Simulation summary

Hf2TaIr intermetallic [P4/mmm, no. 123], Ni substitutional on Ir (Ni_Ir), 1 of 8 replaced by MACE-MPA-0 (machine-learned potential) → substitutional energy 0.97 eV
sodium technetium iodide (Na2TcI6) [R-3, no. 148], Te substitutional on I (Te_I), 1 of 24 replaced by optB88-vdW → near-Fermi-level density of states (DOS, window half-width ≈ 0.4 eV) 0.753 states/eV per atom
WMoSSe3 [P2/m], sheet, 2 layers by optB88-vdW → theoretical energy band gap 1.32 eV
Ca3CrN3 [Cmcm], neutral Ca vacancy (site 1 of 2), 28-atom cell, from the pure elements by r2SCAN meta-GGA → energy of formation 1.78 eV
MgHgSe2 [I-42d] by TASK → theoretical largest Eg near the Fermi energy 1.977 eV, theoretical E_LUMO − E_HOMO 1.977 eV
Cs2HfCl4Br2 [C2/m] by PET-MAD-S 1.6 (machine-learned potential) → Hill shear modulus 7.18 GPa, polycrystalline Young's modulus (Hill) 18.26 GPa, Poisson's ratio (Voigt–Reuss–Hill average) 0.271, longitudinal wave velocity of the polycrystalline aggregate 2.329 km s⁻¹, polycrystalline shear wave velocity 1.305 km s⁻¹, θD^el 135.3 K
HgMgTe2 [R3m], neutral Te-on-Hg antisite, 28-atom cell, from the pure elements by r2SCAN meta-GGA (remark: doubtful) → energy of formation 1.56 eV
SrIrZnO5 [C2/c] by HSE06 hybrid DFT → near-Fermi-level density of states (DOS, window half-width ≈ 0.4 eV) 0.009 states/eV per atom, maximum atom-resolved spin moment 1.385 μB
barium silver bismuth arsenide (BaAg2BiAs) [P4/nmm, no. 129], Rb substitutional on Ba (Rb_Ba), 1 of 8 replaced by HSE06 hybrid DFT → near-Fermi-level density of states (DOS, window half-width ≈ 0.4 eV) 0.228 states/eV per atom
spinel GeNi2O4, Sc substitutional on Ni (Sc_Ni), 1 of 8 replaced by PBE0 (remark: doubtful: the moment doesn't fit the electron count, so bands are partly filled on this k-mesh) → theoretical largest Eg near the Fermi energy 3.574 eV, theoretical E_LUMO − E_HOMO 0.000 eV, total spin moment per cell 13.5 μB, maximum atom-resolved spin moment 1.742 μB
Ba4SSe3 [R-3m, no. 166], neutral Se vacancy (V_Se) (site 2 of 2), 32-atom supercell, elemental reference states by DFT (PBEsol) → energy of formation 4.33 eV
HfZrV4 intermetallic [F-43m, no. 216], Nb substitutional on Hf (Nb_Hf), 1 of 4 replaced by DFT (PBEsol) → near-Fermi-level density of states (DOS, window half-width ≈ 0.4 eV) 1.709 states/eV per atom
Hf5MoRu4 intermetallic [P4/mmm, no. 123], (110) facet, 4.5 Å thick film by HSE06 hybrid DFT → near-Fermi-level density of states (DOS, window half-width ≈ 0.2 eV) 0.522 states/eV per atom
zinc aluminum tin nitride (ZnAl6SnN8) [P-42m, no. 111] by HSE06 hybrid DFT → theoretical largest Eg near the Fermi energy 3.284 eV, theoretical E_LUMO − E_HOMO 3.284 eV
hafnium tin selenide (Hf3SnSe8) [P2/m, no. 10] by r2SCAN+rVV10 → theoretical energy band gap 0.18 eV
Br2Cs2ORb2 [I4/mmm, no. 139] by WC (remark: doubtful: it includes the strain energy of another functional's geometry) → ΔE_mix vs. I4/mmm Rb4OBr2 and I4/mmm Cs4OBr2 -26.36 meV per atom